First-principles data

- Ta4MoSb4 (space group I4/m, No. 87): r2SCAN bulk modulus B 94 GPa
- Sc3ZnN (space group Pm-3m, No. 221): r2SCAN bulk modulus B 114 GPa
- NaNbS2 (space group P63/mmc, No. 194): r2SCAN+rVV10 bulk modulus B 86 GPa
- ZnAl2S4 (zinc thioaluminate) (space group I-4, No. 82): r2SCAN+rVV10 bulk modulus B 54 GPa
- ordered Sn0.5Ge0.25Si0.25 (space group I-42d, No. 122): r2SCAN+rVV10 bulk modulus B 61 GPa
- Sc5Se8 (space group C2/m): PBEsol bulk modulus B 45 GPa
- TlTbTe2 (space group R-3m, No. 166): r2SCAN+rVV10 bulk modulus B 36 GPa
- Na2Pb(C2O4)2 (space group C2/c, No. 15): r2SCAN bulk modulus B 33 GPa
- TlAc4Te3 (space group I4/mmm, No. 139): r2SCAN+rVV10 bulk modulus B 52 GPa
- full-Heusler Ru2TiGe: r2SCAN bulk modulus B 250 GPa
- Zr7TaO16 (space group P1): r2SCAN bulk modulus B 220 GPa
- Mn5Fe3 (space group Cmmm, No. 65): r2SCAN bulk modulus B 120 GPa
- Zr3PbO (space group Cmcm, No. 63): r2SCAN bulk modulus B 136 GPa
- Bi3SbTe6 (space group R3m, No. 160): r2SCAN bulk modulus B 21 GPa
- Th3Sn2N2 (space group C2/m, No. 12): r2SCAN bulk modulus B 86 GPa
- Li3ScBi2 (space group P-3m1, No. 164): r2SCAN bulk modulus B 43 GPa